alpha-aluminium oxide (R3̄c), Co interstitial, charge +1, spin 1, about S6 symmetry, nucleus: Al with 6 O at 1.84 to 1.97 Å, 3.68 Å from the atom with the most spin, mean of 6 alike
functional: DD-PBE0 on HSE06 geometries
Voronoi atomic spin population ρ: 0.002 electrons

4H-silicon carbide, Be replacing Si neighboring Be replacing Si, 4H polytype, charge -1, spin 1/2, on the hexagonal site of Si and the hexagonal site of Si, about C1 symmetry, nucleus: Si with 4 C at 1.87 to 1.89 Å, 1.87 Å from the atom with the most spin
functional: PBEsol on HSE06 geometries
remark: the isotropic part lacks core polarization
isotropic part of the ²⁹Si hyperfine tensor: 12.9 MHz
²⁹Si anisotropic hyperfine parameter b (with A∥ = a + 2b): 0.16 MHz

α-quartz SiO₂ (0001), 9.7 F/nm², etch step (*O)SiF3 + F(g) → *O• + SiF4(g) (F• breaking the last Si-O back bond, from the Si side; once the site has reacted with 1 HF), surface unit cell of 1.44 nm²
functional: RPBE//r2SCAN+rVV10
remark: not checked against measurements
pre-reaction adsorption energy, negative for a bound state: -0.01 eV
energy change of reaction, separated reactants to products after desorption: -1.50 eV
final-state energy before desorption, relative to the separated reactants: -1.28 eV
desorption energy of the volatile product: -0.22 eV

amorphous indium zinc oxide with an atomic In:Zn ratio of 2:1, O atom (bonded to 4 In at 2.14 to 2.17 Å), quenched sample no. 5, free of defects
functional: HSE06 on r2SCAN geometries
remark: such values missed their lab check; a learned potential made the glass; the sign means little, as η is near 1
¹⁷O quadrupole coupling C_Q (eQV_zz/h): -1.94 MHz

T-phase (P42/nmc) HfO₂ (112) film with 8 layers of metal ions and vacuum on both sides, 1 adsorbed NH₃ per face per 36 Å² surface unit cell, indices based on a 3.6 × 3.6 × 5.2 Å unit cell
functional: r2SCAN on r2SCAN+rVV10 geometries
remark: not checked against measurements; the bare film is only metastable; it may have no barrier to the lower form; only metastable
binding energy per adsorbed NH₃ relative to the pristine film (negative for favorable binding): -1.895 eV

a-In–Ga–Zn–O with cation ratio In:Ga:Zn = 2:1:3, O atom (bonded to 1 In, 1 Ga and 2 Zn at 1.86 to 2.26 Å), quenched sample no. 3, free of defects
functional: DFT-r2SCAN
remark: such values missed their lab check; a learned potential made the glass
¹⁷O quadrupole coupling C_Q (eQV_zz/h): -2.05 MHz
quadrupole asymmetry parameter η: 0.49

reaction RhCp(CO)2* → Rh(CO)2* + (Cp)* on Rh(111) precovered with 7.6 CO per nm², 1.57 nm² surface supercell
functional: rev-vdW-DF2
remark: this method missed its lab check on clean surfaces' barriers; DFT didn't follow the whole path
activation energy from the adsorbed reactant: 1.47 eV
transition-state level on the energy profile, with the gas-phase reactant as zero: -1.33 eV

low-density a-InGaZnO₄ model with ρ = 4.75 g·cm⁻³, O atom (neighbours Ga at 2.01 Å (which has 4 O), Zn at 2.05 Å (4 O), Zn at 2.06 Å (4 O), In at 2.23 Å (6 O); 2.28 Å from the defect) at an O vacancy (charge +2; the missing O was bonded to 2 Ga and 2 Zn; nearest metals Ga at 1.7 Å, Zn at 2.1 Å, Ga at 2.5 Å, Zn at 2.7 Å and Ga at 3.1 Å)
functional: LAK with a full core hole on r2SCAN geometries
remark: such values missed their lab check; a learned potential made the glass; includes a lasting rearrangement of the glass
shift in the O K-edge absorption threshold with respect to the same atom without the defect: 0.41 eV
O K-edge NEXAFS centroid shift referenced to the same atom without the defect: -0.40 eV

platinum (Fm3̄m), I–vacancy complex, I coordinated by 12 Pt, vacancy formation energy included, I from HI releasing H₂
functional: RPBE on rescaled r2SCAN geometries
remark: not checked against measurements; run without spin, though r2SCAN would give the crystal moments
energy of solution ΔE_sol (ZPE not included): 2.56 eV
solution energy including r2SCAN zero-point energy: 2.57 eV

bare Ti(0001) substrate, ordered monolayer of the amine C12H27N (R-NH2 → RNH2*, R = dodecyl), 3.85 molecules/nm², 2 per cell
functional: rev-vdW-DF2
remark: not checked against measurements; r2SCAN+rVV10's magnetism here may be an artefact
work function of the bare surface: 4.59 eV

a-In–Ga–Zn–O with cation ratio In:Ga:Zn = 2:1:1, Ga atom (bonded to 4 O; 3.72 Å from the defect) at interstitial H (charge -1; as a hydroxyl; nearest metals Zn at 2.6 Å, In at 2.7 Å, In at 3.0 Å, In at 3.1 Å and In at 3.1 Å)
functional: LAK on r2SCAN geometries
remark: such values missed their lab check; a learned potential made the glass; metals trap two of the electrons, and in HSE06 such forms are almost never as stable as charge +1; includes a lasting rearrangement of the glass; the sign means little, as η is near 1
nuclear quadrupole coupling constant C_Q of ⁷¹Ga: -10.7 MHz

Al(CH₃) adlayer on Al-terminated D0_23 ZrAl₃(110), 1.47 nm² surface supercell
functional: r2SCAN+rVV10//rev-vdW-DF2
remark: not checked against measurements; lies above a mixture of thinner and denser layers in rev-vdW-DF2
mean formation energy per adsorbate at 2.7 per nm², against Al(s), CH₄(g) and H₂(g): 0.20 eV

a single F adatom on bare InP(110)
functional: HSE06+D3(BJ)//r2SCAN+rVV10
remark: not checked against measurements
E_ads (vs. isolated atom, negative = bound): -3.117 eV

Ru(101̄0) surface bearing a layer of atomic N, 4.3 N/nm²
functional: BEEF-vdW on rescaled rev-vdW-DF2 geometries
remark: the same calculation in rev-vdW-DF2 missed its lab check on pure metals
reaction energy per N atom for NH₃(g) → N* + 3/2 H₂(g), negative if exothermic: 0.31 eV

SiClOCH₃* → SiOCH₃* + Cl* on Si-terminated HfSi(210) (b < c < a)
functional: rev-vdW-DF2
Si–Cl distance in the transition state, breaking bond: 2.68 angstrom
ν‡ (magnitude of the imaginary frequency, fixed slab): 71 cm-1
q_Bader(ads) at the TS: -0.80 e
ZPE correction to Ea,fwd: -0.02 eV

interstitial hydrogen near the interface between Al₂O₃ and Si(001), 7.9 Å into the Si from interface 2, lower (001) face of Si against Al₂O₃, bonded to 2 Si at charge +1 and to 1 Si at charge -1
functional: TASK
remark: one site in one model; a metastable level in HSE06; its depth differs with its charge; the same calculation in HSE06 missed its lab check
+1/0 trap level above the silicon valence band edge: 0.66 eV

HCl/Si(100) at a coverage of 6.8 HCl per nm² (starting from the clean p(2×2) buckled-dimer surface), recoil ejection of H from the surface, primary knock-on atom H, 1.87 Å deeper than the outermost atom, 1 H–Si bond to the slab, directed along the normal toward vacuum, 1.18 nm² cell, 0 K
functional: DFT-r2SCAN
bond length d_H–Si to the substrate before the impulse: 1.48 angstrom
net atomic charge from Bader analysis of the H atom about to be kicked: -0.58 e

bare GaN(10-10), C atom (in C5H7O2; bonded to O and 2 C; one of 2 alike) of reacted acetylacetone (enol) (split into C5H7O2 (on Ga) and H (on N)), coverage 1.01 per nm²
functional: r2SCAN ΔSCF on r2SCAN+rVV10 geometries
remark: not checked against measurements; other products may be lower
initial-state part of the C 1s shift (relative to C bonded to O and 2 C in gaseous Hacac, C-O 1.25 Å, C-C 1.43 to 1.50 Å): 0.79 eV

bare tetragonal SrTiO3(001), TiO2-ended, etch step *OH + *OH → *O + H2O(g) (H2O forming from OH and a neighbouring OH; once the site has reacted with 2 HCl), 1.21 nm² cell
functional: transition-state theory on ωB97M-V//r2SCAN+rVV10
remark: not checked against measurements; the initial surface may have a lower form; the products lie above the transition state
log10(k/s⁻¹) for barrier crossing at 25 °C: -2.8
log10(k/s⁻¹) for barrier crossing at 250 °C: 3.9
log10(k/s⁻¹) for barrier crossing at 600 °C: 7.5

HfZrO4 (Pc), Ag on Hf's site, net spin 1 μB at charge -2 and 0 μB at charge -3
functional: HISS
remark: such values missed their lab check
Franck–Condon shift dFC in charge state -2, from the geometry of charge state -3: 1.18 eV
Huang-Rhys parameter for charge state -2, from the relaxed geometry of charge state -3: 24
ħω_eff, charge state q = -2, along the -2/-3 configuration coordinate: 44 meV
Franck–Condon shift dFC in charge state -3, from the geometry of charge state -2: 1.23 eV
Huang-Rhys parameter for charge state -3, from the relaxed geometry of charge state -2: 27
ħω_eff, charge state q = -3, along the -2/-3 configuration coordinate: 40 meV

the reaction Al(CH3)2Cl* → Al(CH3)2* + Cl* on Al/Cu-terminated η2-CuAl(001) (axes b < c < a)
functional: rev-vdW-DF2
Al–Cl distance in the transition state, breaking bond: 3.79 angstrom
ν‡ (magnitude of the imaginary frequency, fixed slab): 33 cm-1
q_Bader(ads) at the TS: -0.45 e
ZPE correction to Ea,fwd: -0.02 eV